Within GGA-PBEsol, Cs2Br2Cl3F (P3m1) is found to have an E_mix (ref. CsBrF2 and CsBrCl2, both P63/mmc) of 12.35 meV per atom. Within r²SCAN+D4, CsBrClF (P63mc) (remark: doubtful: it includes the strain energy of another functional's geometry) is found to have an E_mix (ref. CsBrF2 and CsBrCl2, both P63/mmc) of -1.752 meV per atom.